crystal	space group	case	measured	theory	result
MgPd2Ga	P63/mmc	-	-	LDA	calculated band gap 0.00 eV
CuHg₂GaS₄ (copper mercury gallium sulfide)	No. 82	-	-	r²SCAN	density 6.258 g/cm³; mean distance to the nearest neighbour 2.363 Å; lattice constant a 5.663 Å; lattice constant c 10.97 Å; mean distance from the S site to its 4 nearest neighbours 2.434 Å
Li2Ga2S3Se	R3m	-	-	rVV10	volume 20.7 Å³/atom
RbAgCl₂ (rubidium silver chloride)	No. 129	-	-	PET-OMat-S (machine-learned potential)	lowest optical phonon at the zone centre (negative if imaginary) 28.81 cm⁻¹
CdHgSeTe	No. 160	+3% biaxial strain in the (0001) plane, other dimensions held	-	HSE06	calculated smallest direct gap 0.182 eV; energy relative to the unstrained cell 17.43 meV/atom; mean in-plane stress, positive in tension 2.693 GPa
AlSb	F-43m	-1% biaxial strain in the (111) plane	unstrained AlSb (F-43m): smallest direct gap 2.15 eV	HSE06	calculated smallest direct gap 2.257 eV
Pb4CaTe5	I4/mmm	-	-	PET-OMat-S (machine-learned potential)	lowest optical phonon at the zone centre (negative if imaginary) 18.11 cm⁻¹
Ba₃Pb₂SnS₆ (barium lead tin sulfide)	No. 5	-	-	WC	hole mass (harmonic mean over directions) 0.808 m_e; energy of mixing from Ba5SnS6 and Pb5SnS6 in the C2/m structure 2.047 meV/atom